Relaxed structures from a DFT study of interstitial Na at the threading edge (a-type) dislocation in ZnO (P63mc)

They can include metastable forms and reference structures, such as a clean host or a free molecule. Learned potentials proposed many of the starting structures, and made any amorphous part.

The defect in the dipole's cell (NaO340Zn340, charge +1), relaxed in r2SCAN:
681
Lattice="27.3351 0 0 1.646 28.0585 -0.0001 0 0 10.4225" pbc="T T T"
Zn 19.606 0.189 0.003
Zn 22.983 0.196 0
Zn 19.782 11.3 0.001
Zn 22.89 11.267 0
Zn 21.337 14.096 0.014
Zn 24.412 14.162 -0.001
Zn 18.292 14.273 0.002
Zn 22.87 16.898 0.05
Zn 19.846 17.024 0.045
Zn 16.884 17.373 0.003
Zn 27.118 20.309 0.005
Zn 15.538 20.379 0.005
Zn 22.946 25.49 0.044
Zn 19.526 25.568 0.034
Zn 26.396 25.648 0.008
Zn 18.566 20.201 0.057
Zn 21.158 22.722 0.068
Zn 21.413 19.691 0.191
O 3.38 8.827 1.943
O 11.998 8.889 1.941
O 6.226 9.225 1.929
O 9.164 9.268 1.922
O 1.652 11.631 1.944
O 13.725 11.715 1.948
O 4.598 11.953 1.935
O 10.778 12.002 1.933
O 7.679 12.116 1.937
O 27.4 14.432 1.946
O 3.043 14.726 1.945
O 12.327 14.782 1.948
O 6.112 14.902 1.945
O 9.245 14.919 1.946
O 25.842 17.203 1.941
O 24.252 19.938 1.893
O 25.128 22.945 1.888
O 28.399 23.133 1.937
O 19.614 0.168 1.994
O 22.975 0.164 1.993
O 16.197 0.311 1.983
O 26.422 0.319 1.979
O 2.545 0.511 1.974
O 12.77 0.506 1.98
O 5.974 0.673 1.979
O 9.359 0.671 1.981
O 17.939 2.931 1.98
O 21.3 2.881 1.978
O 24.668 2.916 1.977
O 0.763 3.058 1.972
O 14.535 3.079 1.974
O 4.221 3.268 1.975
O 11.102 3.296 1.978
O 7.668 3.473 1.99
O 19.648 5.64 1.97
O 22.97 5.626 1.969
O 16.316 5.73 1.968
O 26.313 5.69 1.966
O 2.375 5.851 1.963
O 12.938 5.903 1.965
O 5.835 6.151 1.975
O 9.485 6.205 1.978
O 21.325 8.435 1.963
O 18.153 8.507 1.962
O 24.508 8.462 1.959
O 27.658 8.594 1.953
O 15.029 8.666 1.955
O 19.788 11.315 1.964
O 22.886 11.278 1.962
O 25.969 11.388 1.953
O 16.73 11.484 1.958
O 21.339 14.123 1.968
O 24.398 14.17 1.955
O 18.309 14.294 1.964
O 15.319 14.55 1.958
O 22.865 16.938 1.991
O 19.858 17.075 1.996
O 16.897 17.387 1.972
O 1.482 17.519 1.953
O 13.883 17.585 1.96
O 4.547 17.691 1.951
O 10.806 17.719 1.954
O 7.674 17.757 1.952
O 21.424 19.876 2.034
O 18.556 20.223 2.02
O 27.167 20.314 1.972
O 15.528 20.379 1.969
O 2.918 20.464 1.953
O 6.073 20.544 1.955
O 12.422 20.499 1.962
O 9.256 20.556 1.958
O 20.798 22.85 1.967
O 17.497 23.05 1.967
O 4.345 23.245 1.958
O 14.229 23.191 1.97
O 7.643 23.3 1.963
O 10.938 23.282 1.966
O 22.934 25.433 2.046
O 19.482 25.61 2.021
O 26.416 25.647 1.997
O 2.535 25.844 1.973
O 16.059 25.799 1.985
O 5.938 25.981 1.971
O 9.307 26.019 1.973
O 12.67 25.957 1.977
Zn 19.092 22.07 2.499
Zn 19.61 2.059 2.601
Zn 22.99 2.057 2.6
Zn 16.2 2.196 2.596
Zn 26.418 2.202 2.596
Zn 2.539 2.393 2.592
Zn 12.768 2.393 2.594
Zn 5.987 2.565 2.593
Zn 9.347 2.564 2.594
Zn 17.962 4.809 2.596
Zn 21.306 4.757 2.597
Zn 24.655 4.794 2.594
Zn 0.711 4.931 2.59
Zn 14.588 4.955 2.591
Zn 4.158 5.138 2.591
Zn 11.157 5.17 2.593
Zn 7.666 5.377 2.595
Zn 19.717 7.504 2.601
Zn 22.925 7.49 2.599
Zn 26.124 7.548 2.595
Zn 16.539 7.585 2.597
Zn 1.934 7.676 2.59
Zn 13.429 7.72 2.591
Zn 4.963 7.868 2.587
Zn 10.426 7.91 2.585
Zn 21.326 10.285 2.605
Zn 24.466 10.313 2.6
Zn 18.201 10.357 2.603
Zn 27.565 10.444 2.592
Zn 15.141 10.517 2.594
Zn 3.248 10.674 2.581
Zn 12.138 10.735 2.58
Zn 6.185 11.054 2.595
Zn 9.198 11.091 2.592
Zn 22.889 13.116 2.607
Zn 19.766 13.153 2.61
Zn 25.993 13.228 2.594
Zn 16.718 13.329 2.599
Zn 1.665 13.478 2.584
Zn 13.729 13.566 2.587
Zn 4.639 13.791 2.59
Zn 10.74 13.837 2.591
Zn 7.684 13.947 2.597
Zn 21.317 15.94 2.631
Zn 24.459 15.992 2.605
Zn 18.256 16.126 2.611
Zn 27.448 16.27 2.591
Zn 15.303 16.4 2.598
Zn 3.081 16.57 2.593
Zn 12.294 16.625 2.596
Zn 6.133 16.744 2.596
Zn 9.227 16.761 2.597
Zn 22.868 18.749 2.63
Zn 19.869 18.902 2.635
Zn 25.845 19.018 2.593
Zn 16.963 19.235 2.622
Zn 1.444 19.368 2.596
Zn 13.929 19.434 2.6
Zn 4.523 19.542 2.592
Zn 7.668 19.609 2.594
Zn 10.819 19.571 2.596
Zn 15.824 22.22 2.593
Zn 26.868 22.164 2.593
Zn 2.734 22.316 2.588
Zn 6.007 22.405 2.588
Zn 9.285 22.417 2.59
Zn 12.558 22.355 2.592
Zn 21.156 24.648 2.595
Zn 24.739 24.761 2.612
Zn 17.716 24.91 2.6
Zn 28.198 24.988 2.591
Zn 4.271 25.114 2.587
Zn 14.322 25.06 2.593
Zn 7.631 25.17 2.59
Zn 10.971 25.152 2.593
Zn 22.937 27.36 2.613
Zn 19.514 27.499 2.598
Zn 26.386 27.531 2.603
Zn 2.51 27.721 2.594
Zn 16.079 27.682 2.597
Zn 12.671 27.84 2.594
Zn 5.942 27.861 2.591
Zn 9.311 27.898 2.595
Zn 7.709 8.382 2.766
Zn 24.186 21.597 2.782
Na 21.548 21.472 3.5
O 4.957 7.868 4.543
O 10.447 7.905 4.539
O 3.256 10.674 4.546
O 12.133 10.736 4.546
O 6.21 10.998 4.542
O 9.181 11.042 4.538
O 4.656 13.769 4.548
O 10.726 13.818 4.549
O 7.686 13.923 4.548
O 23.55 21.703 4.546
O 19.609 2.074 4.59
O 22.99 2.071 4.588
O 16.202 2.212 4.585
O 26.413 2.217 4.582
O 2.534 2.408 4.581
O 12.772 2.401 4.585
O 5.981 2.562 4.586
O 9.352 2.56 4.588
O 17.965 4.822 4.576
O 21.306 4.771 4.577
O 24.652 4.81 4.574
O 0.706 4.948 4.572
O 14.592 4.968 4.574
O 4.157 5.153 4.577
O 11.154 5.182 4.58
O 7.66 5.333 4.596
O 19.72 7.511 4.567
O 22.923 7.499 4.566
O 16.546 7.589 4.562
O 26.12 7.556 4.56
O 1.931 7.68 4.551
O 13.439 7.72 4.552
O 7.724 8.06 4.6
O 21.325 10.291 4.568
O 24.467 10.317 4.563
O 18.199 10.358 4.566
O 27.57 10.442 4.555
O 15.137 10.511 4.559
O 22.89 13.121 4.569
O 19.762 13.155 4.572
O 26.002 13.228 4.557
O 16.709 13.324 4.565
O 1.673 13.478 4.552
O 13.72 13.56 4.556
O 21.314 15.945 4.587
O 24.467 15.995 4.563
O 18.25 16.121 4.575
O 27.435 16.284 4.558
O 15.305 16.398 4.568
O 3.084 16.56 4.557
O 12.289 16.616 4.561
O 6.135 16.733 4.556
O 9.224 16.751 4.557
O 22.854 18.746 4.585
O 19.903 18.899 4.599
O 25.75 19.072 4.556
O 17.015 19.239 4.593
O 1.406 19.364 4.565
O 13.951 19.429 4.573
O 4.507 19.537 4.563
O 7.665 19.605 4.564
O 10.826 19.565 4.567
O 19.265 22.008 4.602
O 26.685 22.136 4.583
O 15.88 22.213 4.592
O 2.678 22.313 4.578
O 5.989 22.406 4.572
O 9.286 22.419 4.574
O 12.578 22.353 4.58
O 21.162 24.672 4.634
O 24.713 24.738 4.612
O 17.741 24.877 4.607
O 28.175 24.969 4.586
O 4.258 25.116 4.578
O 14.337 25.058 4.587
O 7.628 25.175 4.577
O 10.976 25.155 4.58
O 22.936 27.367 4.61
O 19.517 27.52 4.598
O 26.377 27.532 4.596
O 2.5 27.728 4.584
O 16.089 27.68 4.592
O 12.678 27.842 4.585
O 5.935 27.869 4.582
O 9.311 27.904 4.583
Zn 5.873 6.179 5.147
Zn 9.429 6.253 5.14
Zn 19.617 0.204 5.219
Zn 22.98 0.194 5.211
Zn 16.187 0.346 5.214
Zn 26.421 0.343 5.205
Zn 2.543 0.532 5.199
Zn 12.768 0.525 5.203
Zn 5.971 0.681 5.198
Zn 9.359 0.679 5.199
Zn 21.302 2.905 5.206
Zn 24.672 2.94 5.198
Zn 17.936 2.955 5.201
Zn 0.765 3.081 5.194
Zn 14.528 3.104 5.197
Zn 4.224 3.289 5.19
Zn 11.095 3.318 5.191
Zn 7.668 3.454 5.193
Zn 19.646 5.65 5.196
Zn 22.972 5.637 5.195
Zn 16.308 5.737 5.186
Zn 26.32 5.7 5.185
Zn 2.392 5.86 5.169
Zn 12.915 5.911 5.166
Zn 21.325 8.431 5.203
Zn 18.152 8.5 5.2
Zn 24.509 8.458 5.199
Zn 27.659 8.585 5.192
Zn 15.032 8.654 5.194
Zn 3.375 8.822 5.187
Zn 12.011 8.884 5.186
Zn 6.251 9.177 5.199
Zn 9.16 9.227 5.193
Zn 19.782 11.3 5.212
Zn 22.89 11.267 5.211
Zn 25.98 11.376 5.202
Zn 16.719 11.468 5.204
Zn 1.66 11.622 5.191
Zn 13.719 11.703 5.192
Zn 4.616 11.929 5.188
Zn 10.765 11.98 5.188
Zn 7.681 12.097 5.197
Zn 21.336 14.094 5.229
Zn 24.417 14.148 5.215
Zn 18.289 14.267 5.219
Zn 27.416 14.428 5.197
Zn 15.3 14.536 5.199
Zn 3.063 14.709 5.193
Zn 12.31 14.766 5.198
Zn 6.12 14.89 5.198
Zn 9.24 14.908 5.199
Zn 22.891 16.883 5.215
Zn 19.823 17.019 5.234
Zn 25.852 17.227 5.214
Zn 16.875 17.376 5.219
Zn 1.497 17.508 5.203
Zn 13.867 17.573 5.211
Zn 4.554 17.685 5.203
Zn 10.797 17.712 5.205
Zn 7.674 17.752 5.203
Zn 18.582 20.212 5.243
Zn 27.147 20.304 5.198
Zn 15.535 20.369 5.224
Zn 2.906 20.459 5.209
Zn 6.068 20.545 5.204
Zn 12.423 20.495 5.21
Zn 9.255 20.557 5.206
Zn 17.558 23.018 5.231
Zn 28.316 23.111 5.227
Zn 4.319 23.249 5.205
Zn 14.248 23.194 5.215
Zn 7.636 23.308 5.202
Zn 10.943 23.288 5.205
Zn 22.941 25.476 5.221
Zn 19.466 25.678 5.216
Zn 26.406 25.656 5.211
Zn 16.063 25.808 5.213
Zn 2.523 25.853 5.203
Zn 5.933 25.992 5.199
Zn 9.305 26.03 5.2
Zn 12.672 25.967 5.203
Zn 24.205 20 5.307
Zn 24.93 22.902 5.319
Zn 21.412 19.425 5.601
Zn 20.585 23.092 5.555
O 6.225 9.226 7.14
O 9.164 9.267 7.133
O 4.596 11.956 7.146
O 10.778 12.003 7.146
O 7.679 12.117 7.149
O 19.606 0.163 7.208
O 22.98 0.169 7.202
O 16.214 0.282 7.203
O 26.412 0.303 7.194
O 2.536 0.498 7.188
O 12.782 0.489 7.193
O 5.971 0.665 7.191
O 9.363 0.663 7.193
O 17.936 2.928 7.189
O 21.298 2.878 7.192
O 24.671 2.917 7.187
O 0.76 3.052 7.185
O 14.541 3.068 7.189
O 4.218 3.262 7.188
O 11.106 3.288 7.191
O 7.669 3.469 7.203
O 19.647 5.639 7.182
O 22.97 5.625 7.181
O 16.316 5.729 7.179
O 26.314 5.692 7.177
O 2.374 5.85 7.175
O 12.941 5.899 7.177
O 5.834 6.149 7.187
O 9.487 6.202 7.189
O 21.325 8.437 7.175
O 18.153 8.509 7.174
O 24.507 8.465 7.171
O 27.657 8.598 7.165
O 15.03 8.668 7.168
O 3.378 8.83 7.155
O 11.998 8.888 7.154
O 19.789 11.32 7.175
O 22.885 11.284 7.173
O 25.966 11.398 7.166
O 16.734 11.492 7.171
O 1.647 11.64 7.158
O 13.726 11.716 7.16
O 21.34 14.134 7.182
O 24.392 14.189 7.17
O 18.32 14.312 7.18
O 27.388 14.455 7.163
O 15.323 14.554 7.168
O 3.039 14.731 7.157
O 12.329 14.785 7.16
O 6.11 14.904 7.158
O 9.245 14.921 7.158
O 22.849 16.967 7.164
O 19.885 17.125 7.188
O 25.807 17.261 7.175
O 16.91 17.389 7.185
O 1.468 17.528 7.167
O 13.893 17.59 7.174
O 4.539 17.694 7.165
O 10.809 17.722 7.167
O 7.672 17.759 7.165
O 24.144 20.083 7.239
O 18.608 20.207 7.199
O 27.116 20.31 7.158
O 15.561 20.381 7.185
O 2.887 20.458 7.17
O 6.061 20.542 7.169
O 12.437 20.498 7.174
O 9.258 20.556 7.171
O 17.678 22.976 7.211
O 28.251 23.073 7.2
O 4.297 23.227 7.181
O 14.285 23.174 7.192
O 7.632 23.293 7.179
O 10.953 23.275 7.182
O 19.542 25.542 7.207
O 22.932 25.473 7.218
O 26.378 25.61 7.2
O 2.506 25.814 7.187
O 16.096 25.763 7.199
O 12.684 25.944 7.19
O 5.927 25.968 7.184
O 9.308 26.011 7.186
O 21.124 22.763 7.342
O 24.772 22.834 7.279
O 21.464 20.005 7.352
Zn 19.604 2.056 7.814
Zn 22.994 2.059 7.812
Zn 16.205 2.177 7.811
Zn 26.415 2.19 7.807
Zn 2.536 2.384 7.803
Zn 12.773 2.381 7.806
Zn 5.986 2.559 7.804
Zn 9.349 2.559 7.805
Zn 17.96 4.806 7.807
Zn 21.305 4.755 7.809
Zn 24.657 4.794 7.806
Zn 0.71 4.927 7.802
Zn 14.591 4.947 7.803
Zn 4.157 5.135 7.803
Zn 11.159 5.165 7.804
Zn 7.667 5.374 7.806
Zn 19.717 7.504 7.812
Zn 22.925 7.491 7.811
Zn 26.124 7.55 7.806
Zn 16.54 7.585 7.808
Zn 1.932 7.676 7.801
Zn 13.43 7.719 7.801
Zn 4.962 7.868 7.798
Zn 10.425 7.908 7.796
Zn 21.327 10.288 7.816
Zn 24.465 10.316 7.812
Zn 18.203 10.36 7.814
Zn 27.562 10.449 7.803
Zn 15.144 10.521 7.805
Zn 3.244 10.678 7.792
Zn 12.139 10.736 7.791
Zn 6.183 11.055 7.806
Zn 9.199 11.092 7.803
Zn 22.888 13.122 7.821
Zn 19.77 13.158 7.823
Zn 25.987 13.24 7.806
Zn 16.727 13.34 7.81
Zn 1.654 13.491 7.795
Zn 13.733 13.568 7.798
Zn 4.634 13.794 7.801
Zn 10.742 13.839 7.803
Zn 7.683 13.949 7.808
Zn 21.32 15.955 7.837
Zn 24.437 16.015 7.815
Zn 18.289 16.151 7.823
Zn 27.414 16.302 7.802
Zn 15.316 16.404 7.812
Zn 3.067 16.577 7.803
Zn 12.301 16.63 7.807
Zn 6.127 16.749 7.807
Zn 9.228 16.765 7.808
Zn 25.745 19.106 7.821
Zn 17.003 19.24 7.827
Zn 1.388 19.382 7.806
Zn 13.953 19.443 7.812
Zn 4.501 19.548 7.804
Zn 7.663 19.614 7.805
Zn 10.828 19.576 7.807
Zn 22.998 21.705 7.793
Zn 26.585 22.111 7.784
Zn 15.916 22.22 7.8
Zn 2.65 22.311 7.79
Zn 5.982 22.405 7.797
Zn 9.287 22.419 7.801
Zn 12.588 22.356 7.802
Zn 24.691 24.731 7.822
Zn 17.758 24.863 7.816
Zn 14.34 25.049 7.809
Zn 28.162 24.951 7.803
Zn 4.256 25.102 7.8
Zn 10.977 25.147 7.805
Zn 7.627 25.165 7.802
Zn 22.944 27.377 7.824
Zn 19.527 27.453 7.824
Zn 26.376 27.502 7.813
Zn 2.5 27.698 7.804
Zn 16.09 27.654 7.812
Zn 12.676 27.83 7.806
Zn 5.938 27.852 7.802
Zn 9.311 27.892 7.806
Zn 22.884 18.741 7.888
Zn 19.905 18.934 7.911
Zn 19.304 21.937 7.886
Zn 21.238 24.689 7.903
Zn 7.708 8.385 7.978
O 9.181 11.042 9.749
O 19.604 2.063 9.802
O 22.991 2.072 9.8
O 16.208 2.189 9.797
O 26.413 2.215 9.792
O 2.534 2.407 9.791
O 12.775 2.396 9.795
O 5.981 2.562 9.797
O 9.353 2.558 9.798
O 17.964 4.817 9.788
O 21.304 4.767 9.788
O 24.653 4.81 9.786
O 0.706 4.947 9.783
O 14.595 4.96 9.785
O 4.157 5.153 9.788
O 11.155 5.18 9.791
O 7.661 5.333 9.806
O 19.72 7.509 9.778
O 22.923 7.498 9.777
O 16.547 7.587 9.773
O 26.12 7.557 9.771
O 1.93 7.681 9.762
O 13.44 7.716 9.763
O 4.956 7.869 9.754
O 10.446 7.904 9.75
O 7.722 8.061 9.811
O 21.326 10.29 9.779
O 24.467 10.317 9.774
O 18.2 10.357 9.777
O 27.567 10.445 9.766
O 15.138 10.511 9.769
O 3.253 10.677 9.757
O 12.134 10.734 9.757
O 6.209 10.999 9.753
O 22.89 13.121 9.78
O 19.763 13.153 9.783
O 25.996 13.235 9.768
O 16.712 13.325 9.775
O 1.665 13.485 9.762
O 13.72 13.56 9.767
O 4.652 13.771 9.759
O 10.726 13.818 9.76
O 7.685 13.924 9.76
O 21.319 15.944 9.791
O 24.438 16.009 9.77
O 18.268 16.127 9.784
O 27.409 16.301 9.768
O 15.309 16.396 9.781
O 3.072 16.564 9.769
O 12.291 16.617 9.772
O 6.13 16.735 9.767
O 9.223 16.752 9.768
O 22.841 18.727 9.811
O 19.876 18.882 9.839
O 25.698 19.12 9.783
O 17.008 19.235 9.799
O 1.376 19.371 9.78
O 13.952 19.432 9.784
O 4.497 19.539 9.775
O 7.661 19.607 9.775
O 10.825 19.567 9.777
O 23.087 21.811 9.848
O 26.618 22.118 9.784
O 15.906 22.216 9.793
O 2.66 22.311 9.778
O 5.984 22.406 9.78
O 9.286 22.42 9.782
O 12.586 22.355 9.787
O 24.696 24.756 9.826
O 17.761 24.875 9.809
O 28.163 24.972 9.795
O 4.253 25.115 9.788
O 14.344 25.058 9.797
O 7.627 25.175 9.787
O 10.979 25.156 9.79
O 22.938 27.372 9.824
O 19.529 27.45 9.815
O 26.375 27.526 9.805
O 2.498 27.724 9.793
O 16.094 27.671 9.801
O 12.68 27.84 9.795
O 5.934 27.867 9.791
O 9.312 27.903 9.793
O 19.3 21.959 9.864
O 21.225 24.629 9.88
Zn 24.821 22.863 10.329
Zn 16.208 0.31 10.415
Zn 26.419 0.338 10.412
Zn 2.541 0.529 10.408
Zn 12.775 0.518 10.411
Zn 5.971 0.679 10.408
Zn 9.361 0.676 10.409
Zn 17.934 2.95 10.413
Zn 21.298 2.899 10.414
Zn 24.673 2.94 10.41
Zn 0.765 3.08 10.403
Zn 14.536 3.092 10.404
Zn 4.224 3.288 10.4
Zn 11.098 3.315 10.4
Zn 7.669 3.453 10.403
Zn 19.645 5.648 10.406
Zn 22.97 5.635 10.405
Zn 16.308 5.735 10.397
Zn 26.32 5.7 10.396
Zn 2.391 5.86 10.379
Zn 12.918 5.906 10.376
Zn 5.874 6.18 10.357
Zn 9.43 6.251 10.351
Zn 21.325 8.431 10.413
Zn 18.152 8.499 10.411
Zn 24.509 8.458 10.409
Zn 27.658 8.588 10.402
Zn 15.032 8.653 10.404
Zn 3.374 8.824 10.396
Zn 12.012 8.881 10.396
Zn 6.25 9.178 10.411
Zn 9.16 9.226 10.404
Zn 25.977 11.382 10.412
Zn 16.721 11.469 10.413
Zn 1.657 11.628 10.399
Zn 13.719 11.702 10.402
Zn 4.614 11.93 10.398
Zn 10.765 11.98 10.399
Zn 7.681 12.097 10.407
Zn 27.408 14.442 10.402
Zn 15.301 14.535 10.411
Zn 3.059 14.711 10.403
Zn 12.311 14.767 10.407
Zn 6.118 14.891 10.407
Zn 9.239 14.908 10.409
Zn 25.817 17.259 10.4
Zn 1.482 17.512 10.41
Zn 13.872 17.575 10.418
Zn 4.548 17.685 10.411
Zn 10.798 17.713 10.414
Zn 7.671 17.753 10.412
Zn 24.114 20.111 10.365
Zn 2.89 20.46 10.411
Zn 6.061 20.545 10.412
Zn 12.424 20.498 10.419
Zn 9.253 20.558 10.414
Zn 17.629 23.008 10.406
Zn 28.275 23.097 10.379
Zn 4.304 23.244 10.404
Zn 14.268 23.189 10.413
Zn 7.632 23.306 10.408
Zn 10.947 23.287 10.411
Zn 2.516 25.847 10.412
Zn 16.082 25.794 10.421
Zn 5.93 25.99 10.409
Zn 9.306 26.028 10.41
Zn 12.678 25.964 10.414
